Simulation summary

compound & case & functional & remark & net growth per cycle (GPC) of Mo at 100 °C [atoms/nm²] & net growth per cycle (GPC) of Mo at 200 °C [atoms/nm²] & net growth per cycle (GPC) of Mo at 300 °C [atoms/nm²] & net growth per cycle (GPC) of Mo at 400 °C [atoms/nm²] \\
\hline
thermal (plasma-free) ALD of Mo on Mo(110), Mo(PF3)6 + O3 chemistry & doses: 10 Pa for 2 s then 100 Pa for 10 s, with 5 s purges & a mean-field microkinetic model on r2SCAN+rVV10//rev-vdW-DF2 (worse than guessing on published processes) & this model missed its lab check; saturation is unsure, as dense layers rebuild the surface; no growth of Mo, with solid MoO2 favoured; that may be false, as this functional puts deposition too far uphill & 0.00 & 0.00 & 0.00 & 0.00 \\